First-principles data

[r²SCAN with spin-orbit coupling] orthorhombic RbCsTe (Pnma): spin splitting at the valence edge in r2SCAN = 0.000 meV, Rashba coefficient of the valence edge in r2SCAN = 0.00 eV Å, spin splitting at the conduction edge in r2SCAN = 0.000 meV, Rashba coefficient of the conduction edge in r2SCAN = 0.00 eV Å, valley splitting of the valence edge in r2SCAN = 0.000 meV
[r²SCAN with spin-orbit coupling] Tl2Al4Te9 (P-1): spin splitting at the valence edge in r2SCAN = 0.000 meV, Rashba coefficient of the valence edge in r2SCAN = 0.00 eV Å, spin splitting at the conduction edge in r2SCAN = 0.000 meV, Rashba coefficient of the conduction edge in r2SCAN = 0.00 eV Å, valley splitting of the valence edge in r2SCAN = 0.000 meV
[r²SCAN with spin-orbit coupling] TlCaI3 (Cmcm): spin splitting at the valence edge in r2SCAN = 0.000 meV, Rashba coefficient of the valence edge in r2SCAN = 0.00 eV Å, spin splitting at the conduction edge in r2SCAN = 0.000 meV, Rashba coefficient of the conduction edge in r2SCAN = 0.00 eV Å, valley splitting of the valence edge in r2SCAN = 0.000 meV
[r²SCAN with spin-orbit coupling] double perovskite BiNaCs2F6: spin splitting at the valence edge in r2SCAN = 0.000 meV, Rashba coefficient of the valence edge in r2SCAN = 0.00 eV Å, spin splitting at the conduction edge in r2SCAN = 0.000 meV, Rashba coefficient of the conduction edge in r2SCAN = 0.00 eV Å, valley splitting of the valence edge in r2SCAN = 0.000 meV
[r²SCAN with spin-orbit coupling] monoclinic Lu2PbF8 (C2/m): spin splitting at the valence edge in r2SCAN = 0.000 meV, Rashba coefficient of the valence edge in r2SCAN = 0.00 eV Å, spin splitting at the conduction edge in r2SCAN = 0.000 meV, Rashba coefficient of the conduction edge in r2SCAN = 0.00 eV Å, valley splitting of the valence edge in r2SCAN = 0.000 meV
[r²SCAN with spin-orbit coupling] orthorhombic Lu2H2TeSe (Pmc21): spin splitting at the valence edge in r2SCAN = 0.000 meV, Rashba coefficient of the valence edge in r2SCAN = 0.02 eV Å, spin splitting at the conduction edge in r2SCAN = 2 meV, valley splitting of the valence edge in r2SCAN = 0.000 meV
[r²SCAN with spin-orbit coupling] orthorhombic Bi3MgScLi4 (C2221): spin splitting at the valence edge in r2SCAN = 3 meV, Rashba coefficient of the valence edge in r2SCAN = 0.10 eV Å, share of the valence edge's spins on one axis in r2SCAN = 94 %, overall share of the valence edge's spins on one axis in r2SCAN = 59 %, spin splitting at the conduction edge in r2SCAN = 4 meV
[r²SCAN with spin-orbit coupling] orthorhombic BiLu2LaO6 (Pmc21): spin splitting at the valence edge in r2SCAN = 18 meV, Rashba coefficient of the valence edge in r2SCAN = 0.15 eV Å, share of the valence edge's spins on one axis in r2SCAN = 100 %, spin splitting at the conduction edge in r2SCAN = 10 meV, Rashba coefficient of the conduction edge in r2SCAN = 0.13 eV Å
[r²SCAN with spin-orbit coupling] tetragonal Rh5Ta4Sb5 (I-4): spin splitting at the valence edge in r2SCAN = 4 meV, Rashba coefficient of the valence edge in r2SCAN = 0.12 eV Å, share of the valence edge's spins on one axis in r2SCAN = 62 %, overall share of the valence edge's spins on one axis in r2SCAN = 37 %, spin splitting at the conduction edge in r2SCAN = 15 meV
[r²SCAN with spin-orbit coupling] rhombohedral tungsten sulfide selenide (R3m): spin splitting at the valence edge in r2SCAN = 0.000 meV, Rashba coefficient of the valence edge in r2SCAN = 0.02 eV Å, spin splitting at the conduction edge in r2SCAN = 187 meV, valley splitting of the valence edge in r2SCAN = 0.000 meV
[r²SCAN with spin-orbit coupling] rhombohedral lead hafnium oxide (R3c): spin splitting at the valence edge in r2SCAN = 11 meV, Rashba coefficient of the valence edge in r2SCAN = 0.25 eV Å, share of the valence edge's spins on one axis in r2SCAN = 85 %, overall share of the valence edge's spins on one axis in r2SCAN = 50 %, spin splitting at the conduction edge in r2SCAN = 15 meV
[r²SCAN with spin-orbit coupling] monoclinic PdICl (Pc): spin splitting at the valence edge in r2SCAN = 42 meV, Rashba coefficient of the valence edge in r2SCAN = 0.42 eV Å, share of the valence edge's spins on one axis in r2SCAN = 83 %, overall share of the valence edge's spins on one axis in r2SCAN = 82 %, spin splitting at the conduction edge in r2SCAN = 21 meV